First-principles data

an O vacancy near the interface of SiO2 on Si(001) (model 3), 0.9 Å into the Si from interface 1, total charge 0, reaction: among the atoms of Si-Si + NH3, a step that breaks N-H and forms Si-H; r2SCAN+rVV10 + transition-state theory with a kT/h prefactor (remark: one path at one site in one model; a more direct path may be much lower; not checked against measurements); log10 of the ZPE-corrected forward rate constant in s⁻¹ at 125 °C 9.6; log10 of the ZPE-corrected forward rate constant in s⁻¹ at 400 °C 11.2; common logarithm of the zero-point-corrected back-reaction rate in s⁻¹ at 125 °C 3.4; common logarithm of the zero-point-corrected back-reaction rate in s⁻¹ at 400 °C 7.5
missing O atom near the interface of an Al2O3 film on Si(001), 2.8 Å into the amorphous Al2O3 from interface 1, the upper (001) face of Si against Al2O3, total charge 0, reaction: the O vacancy + H2 → 2 H on its cations; r2SCAN + transition-state theory with a kT/h prefactor (remark: one path at one site in one model; not checked against measurements); log10 of the ZPE-corrected forward rate constant in s⁻¹ at 125 °C 4.5; log10 of the ZPE-corrected forward rate constant in s⁻¹ at 400 °C 8.2; common logarithm of the zero-point-corrected back-reaction rate in s⁻¹ at 125 °C -10.0; common logarithm of the zero-point-corrected back-reaction rate in s⁻¹ at 400 °C -0.4
dangling-bond center Ga2Al≡As• near the interface between Al2O3 and an As-terminated GaAs(001) substrate, 1.0 Å into the GaAs from interface 2, the lower As-terminated (001) face of GaAs against Al2O3, total charge 0, reaction: As• + NH3 → As-NH2 + H; r2SCAN + transition-state theory with a kT/h prefactor (remark: one path at one site in one model; the released atom ends up bonded, not free; not checked against measurements); log10 of the ZPE-corrected forward rate constant in s⁻¹ at 125 °C -2.2; log10 of the ZPE-corrected forward rate constant in s⁻¹ at 400 °C 4.2; common logarithm of the zero-point-corrected back-reaction rate in s⁻¹ at 125 °C -5.1; common logarithm of the zero-point-corrected back-reaction rate in s⁻¹ at 400 °C 2.5
O vacancy near the Al2O3/4H-SiC(0001) interface, 0.8 Å into the amorphous Al2O3 from interface 1, the Si face, (0001), of 4H-SiC against Al2O3, total charge +2, reaction: H in the O vacancy + H on a nearby anion → the vacancy + H2; r2SCAN + transition-state theory with a kT/h prefactor (remark: one path at one site in one model; not checked against measurements); log10 of the ZPE-corrected forward rate constant in s⁻¹ at 125 °C 5.9; log10 of the ZPE-corrected forward rate constant in s⁻¹ at 400 °C 9.0; common logarithm of the zero-point-corrected back-reaction rate in s⁻¹ at 125 °C 9.4; common logarithm of the zero-point-corrected back-reaction rate in s⁻¹ at 400 °C 11.1
a Si dangling bond (backed by three Si) near the interface of HfSiO4 on Si(001), 0.5 Å into the Si from interface 2, the lower (001) face of Si against HfSiO4, total charge 0, reaction: Si• + HF → Si-F + H; LC-ωPBE + transition-state theory with a kT/h prefactor (remark: one path at one site in one model; the released atom ends up bonded, not free; not checked against measurements); log10 of the ZPE-corrected forward rate constant in s⁻¹ at 125 °C -5.7; log10 of the ZPE-corrected forward rate constant in s⁻¹ at 400 °C 2.1; common logarithm of the zero-point-corrected back-reaction rate in s⁻¹ at 125 °C -9.6; common logarithm of the zero-point-corrected back-reaction rate in s⁻¹ at 400 °C -0.2
SiO2/Si0.75Ge0.25(001) strained to Si, Si dangling bond (backed by two Si and one Ge, a model of the Pb1 centre) near the interface, 1.0 Å into the Si0.75Ge0.25 from interface 1, total charge 0, reaction: Si-Cl + H2O → Si-OH + HCl; HISS + transition-state theory with a kT/h prefactor (remark: one path at one site in one model; not checked against measurements); log10 of the ZPE-corrected forward rate constant in s⁻¹ at 125 °C -3.6; log10 of the ZPE-corrected forward rate constant in s⁻¹ at 400 °C 3.4; common logarithm of the zero-point-corrected back-reaction rate in s⁻¹ at 125 °C 1.9; common logarithm of the zero-point-corrected back-reaction rate in s⁻¹ at 400 °C 6.6
an O vacancy near the interface of orthorhombic HfO2(100) on amorphous SiO2, 5.0 Å into the amorphous SiO2 from interface 1, total charge 0, reaction: Si-Si + H2O → Si-OH + H-Si; HISS + transition-state theory with a kT/h prefactor (remark: one path at one site in one model; may include a change elsewhere in the stack; the start differs between HSE06 and r2SCAN; not checked against measurements); log10 of the ZPE-corrected forward rate constant in s⁻¹ at 125 °C -6.1; log10 of the ZPE-corrected forward rate constant in s⁻¹ at 400 °C 1.9
two-Si-backed N dangling-bond trap near the Si3N4-on-Si(001) interface, 1.6 Å into the amorphous Si3N4 from interface 1, total charge +1, reaction: N-H → bare N + H in a nearby bond; HISS + transition-state theory with a kT/h prefactor (remark: one path at one site in one model; the bonds that change differ from those named; a carrier stays in the bands, so the reacting atoms have another charge; not checked against measurements); log10 of the ZPE-corrected forward rate constant in s⁻¹ at 125 °C -18.1; log10 of the ZPE-corrected forward rate constant in s⁻¹ at 400 °C -5.2
normal Si-Si bond near the interface between SiO2 and Si0.5Ge0.5(001) strained to the Si lattice constant, 1.6 Å into the Si0.5Ge0.5 from interface 1, total charge 0, reaction: Si-Si + NH3 → Si-NH2 + H-Si; HISS + transition-state theory with a kT/h prefactor (remark: one path at one site in one model; the bonds that change differ from those named; an end point may not be fully relaxed; the start differs between HSE06 and r2SCAN; not checked against measurements); log10 of the ZPE-corrected forward rate constant in s⁻¹ at 125 °C -20.3; log10 of the ZPE-corrected forward rate constant in s⁻¹ at 400 °C -6.5
germanium dangling bond with two Si back-bonds and one Ge back-bond near the SiO2/Si0.25Ge0.75(001) interface, Si0.25Ge0.75 relaxed, 0.9 Å into the Si0.25Ge0.75 from interface 1, total charge 0, reaction: Ge-H → H in one of that atom's back bonds; HISS + transition-state theory with a kT/h prefactor (remark: one path at one site in one model; the same calculation in HSE06 missed its lab check); log10 of the ZPE-corrected forward rate constant in s⁻¹ at 125 °C -9.4; log10 of the ZPE-corrected forward rate constant in s⁻¹ at 400 °C -0.1
vacant O site near the interface of SiO2 on 4H-SiC (0001) and (000-1), 3.5 Å into the amorphous SiO2 from interface 1, the Si face, (0001), of 4H-SiC against SiO2, total charge +1, reaction: Si-H-Si → Si-Si + H on a nearby anion; HISS + transition-state theory with a kT/h prefactor (remark: one path at one site in one model; not checked against measurements); log10 of the ZPE-corrected forward rate constant in s⁻¹ at 125 °C -22.0; log10 of the ZPE-corrected forward rate constant in s⁻¹ at 400 °C -7.5
missing O atom near the interface of a GeO2 film on Ge(001), 2.1 Å into the amorphous GeO2 from interface 1, total charge +1, reaction: Ge-H-Ge → Ge-Ge + H on a nearby anion; HSE06 + transition-state theory with a kT/h prefactor (remark: one path at one site in one model; not checked against measurements); log10 of the ZPE-corrected forward rate constant in s⁻¹ at 125 °C -3.2; log10 of the ZPE-corrected forward rate constant in s⁻¹ at 400 °C 3.6